PBEsol predicts that the (010) surface of Sc2In2AlN5 (Imm2) (4.5 Å film) has an ionization potential (IP) of 4.26 eV.
PBE predicts that a manganese atom occupying a nickel lattice site (MnNi) (next to 12 Ni) in Fe2Ni3 (R-3m, #166) (4.76% Mn doping) has an electronic DOS in a window of about ±0.4 eV centered on the Fermi energy of 1.179 states/eV per atom, a spin polarization around the Fermi energy of -44.99 %, a total spin moment m_s of the cell of 51.37 μB and a maximum site-projected spin moment of 3.223 μB.